Sc5Rh6In (space group Cmmm) by r2SCAN meta-GGA → ⟨ε<sub>2</sub>^inter⟩ (800–2500 nm) 44
hexagonal TiCoSi (space group No. 189) by r2SCAN meta-GGA → ⟨ε<sub>2</sub>^inter⟩ (800–2500 nm) 21
PdPt3In2Te6 (space group P-3m1) by r2SCAN+rVV10 → ⟨ε<sub>2</sub>^inter⟩ (800–2500 nm) 35
tetragonal Rh<sub>2</sub>Pt<sub>6</sub>Sn (space group No. 136) by r2SCAN meta-GGA → ⟨ε<sub>2</sub>^inter⟩ (800–2500 nm) 56
Ti2RhGe2 (space group P4/mbm) by r2SCAN meta-GGA → ⟨ε<sub>2</sub>^inter⟩ (800–2500 nm) 33
monoclinic BaSrBi<sub>4</sub> (space group No. 6) by r2SCAN+rVV10 → ⟨ε<sub>2</sub>^inter⟩ (800–2500 nm) 22
orthorhombic HfZr<sub>2</sub>Ir<sub>3</sub> (space group No. 71) by r2SCAN meta-GGA → ⟨ε<sub>2</sub>^inter⟩ (800–2500 nm) 33
monoclinic PdAg<sub>2</sub>Au<sub>8</sub> (space group No. 12) by r2SCAN meta-GGA → ⟨ε<sub>2</sub>^inter⟩ (800–2500 nm) 12